Crystal & Case & Functional & Remark & Minimum pseudocubic lattice parameter [Å] & Second-longest pseudocubic lattice parameter [Å] & Longest cell edge in the pseudocubic setting [Å] \\
\hline
m-phase (P21/c) HfO2 containing 12.5 at.% La on a cation basis and compensating V_O on 3.12% of the O sites, with La successively filling adjacent cation planes parallel to (001) of the polar phase & stress-free, Hf28La4O62 cell & r²SCAN & not checked against measurements & 5.168 & 5.237 & 5.358 \\
monoclinic (P21/c) Hf0.5Zr0.5O2 with Ca on 6.25% of the cation sites and Ta on 12.5% of the cation sites & stress-free, one quasi-random Hf13Zr13Ta4Ca2O64 cell & GGA-PBEsol & not checked against measurements & 5.112 & 5.191 & 5.276 \\
tetragonal (P42/nmc) Hf0.5Zr0.5O2 with Ga on 6.25% of the cation sites and P on 6.25% of the cation sites & stress-free, one quasi-random Hf14Zr14Ga2P2O64 cell & r²SCAN & not checked against measurements; the tetragonal cell is distorted, and is tetragonal only on average & 5.054 & 5.083 & 5.219 \\
Hf0.75Zr0.25O2 in the tetragonal P42/nmc structure with Ca replacing 3.12% of the cations, charge-balanced by vacancies on 1.56% of the O sites & stress-free, one quasi-random Hf23Zr8CaO63 cell & LDA & not checked against measurements & 5.020 & 5.021 & 5.096 \\
antipolar orthorhombic (Pbca) HfO2 with Lu on 6.25% of the cation sites and compensating vacancies on 1.56% of the O sites & clamped to the polar phase's (111) plane at 0% biaxial strain, in its own lowest orientation, one quasi-random Hf30Lu2O63 cell & GGA-PBEsol & not checked against measurements & 5.007 & 5.074 & 5.226 \\
gallium-doped Hf0.75Zr0.25O2, antipolar orthorhombic phase (Pbca), 12.5% of cation sites doped, 3.12% of oxygen sites vacant as compensation & stress-free, one quasi-random Hf21Zr7Ga4O62 cell & GGA-PBEsol & not checked against measurements & 4.987 & 5.038 & 5.184 \\
Ca-Nb co-doped m-HfO2 (P21/c), 6.25 cat% Ca and 12.5 cat% Nb & stress-free, one quasi-random Hf26Nb4Ca2O64 cell & r²SCAN+rVV10 & not checked against measurements & 5.091 & 5.188 & 5.251 \\
polar Pca2₁ phase of ZrO2 with 12.5 cat.% Al and compensating vacancies on 3.12% of O sites & clamped to the polar phase's (111) plane at +2% biaxial strain, in its own lowest orientation, one quasi-random Zr28Al4O62 cell & r²SCAN+rVV10 & not checked against measurements; the best-oriented polar phase is strongly distorted & 5.053 & 5.103 & 5.262 \\